Computed values

Crystal & System & Method & Remark & Share of the conduction band edge on O [%] & Spin splitting of the conduction band edge (minority minus majority) [eV] \\
\hline
O_P-doped InAlP$_2$ (P-4m2) at 6.25% site fraction, 1.4×10²¹ O/cm³ & ordered alloy, neutral dopants in a periodic supercell, undoped r2SCAN lattice parameters, without SOC & LAK on r2SCAN geometries & not checked against measurements & 0.7 & 0.032 \\
AlP (F-43m) with O replacing 1.56% of the P atoms (3.8×10²⁰ cm⁻³) & neutral impurities periodically arranged on sites of 3m symmetry, undoped crystal's r2SCAN cell dimensions, no spin-orbit interaction & r2SCAN & not checked against measurements & 1.2 & -0.068 \\